CrVO4-type indium(III) phosphate, Al_{In}, growth conditions giving the lowest defect formation energy by r2SCAN with HSE06 band edges -> defect formation energy at the valence band maximum (q = 0) 0.84 eV
Al3Pt4Zn in I4/mmm by r²SCAN -> EFG tensor eigenvalue Vzz for Pt 9.34 ×10²¹ V/m², asymmetry parameter η of the Pt EFG tensor 0.08
Au6NiZn12 in R-3m by r²SCAN -> modulus of the gold nuclear quadrupole coupling e²Qq/h 236 MHz, highest Au NQR frequency 130 MHz
CoNi2 in Cmcm by r2SCAN with spin–orbit coupling -> anisotropy constant K 0.51 MJ/m³, magnetic anisotropy energy (MAE) 0.034 meV per magnetic atom, anisotropy field 1.0 T, κ (magnetic hardness) 0.64, theoretical maximum energy product 309 kJ/m³
CsPdCl3 in Ibam by r2SCAN with spin–orbit coupling (remark: The undoped crystal's own electrons and holes change the coefficient by 10 μV/K or more up to 10¹⁸ per cm³ at 900 K, and the second set's often at heavier doping and lower temperature too. Those values hang on the gap, and on giving electrons and holes the same relaxation time. r2SCAN usually makes a gap too narrow. HSE06 gives these bands a gap of 3.05 eV; The holes are so heavy that they may hop rather than move in bands, which the calculation assumes) -> electrical conductivity per relaxation time σ/τ of the undoped material at 900 K 0.00023 ×10¹⁸ per Ω m s
ordered Sc0.25Al0.75N in Cm by r²SCAN (remark: signs depend on the cell's orientation) -> Pockels tensor component r13 0.31 pm/V, Pockels tensor component r51 0.29 pm/V, Pockels tensor component r62 0.26 pm/V, Pockels tensor component r21 0.21 pm/V
AZTS in I-4, Gd_{Ag}, 2c position, (x, y, z) = (0, 0.5, 0.25), growth chemical potentials minimizing the defect's E_form by r2SCAN with HSE06 band edges -> defect formation energy at the valence band maximum (q = +2) 0.04 eV
Au2Ga2LaZr in P-6m2 by r²SCAN -> 33 component of the elastic stiffness tensor in Voigt notation 123 GPa
non-crystalline La18.18Si18.18O63.64, Ag_{i} by HSE (remark: this method missed its lab check; a learned potential made the glass; only 2 of 6 sites gave a value) -> std. dev. over sites, vertical level vs. VBM, +1 → 0 0.09 eV
C12H9Br3N2Zn in P-1 by r2SCAN+rVV10 shifted to the HSE06 gap -> reciprocal dispersive power 6.2
Pt2RhY in P4/mmm by r²SCAN -> EFG tensor eigenvalue Vzz for Pt -11.6 ×10²¹ V/m², asymmetry parameter η of the Pt EFG tensor 0.21
Ag2BaSe4Sn in I222, Ag_{Ba}, growth conditions giving the lowest defect formation energy by r2SCAN+rVV10 with HSE06 band edges -> defect formation energy at the valence band maximum (q = -3) 2.55 eV
Ba2O6SnTi in Fm-3m, La_{Ba}, growth conditions giving the lowest defect formation energy by r2SCAN with HSE06 band edges (remark: further charges may be stable) -> defect formation energy at the valence band maximum (q = +1) -2.74 eV, defect formation energy at the valence band maximum (q = 0) 1.01 eV
MnPSe3 in R-3 by r²SCAN -> mean-field critical temperature 144 K
hafnium germanate in I41/a, Nb_{Hf} by r2SCAN with HSE06 band edges -> (-/0) defect level below the bottom of the conduction band 1.05 eV
NPuScSe2 in P4/nmm by r²SCAN -> shortest Pu–N bond length 2.25 Å, shortest Sc–Se bond length 2.52 Å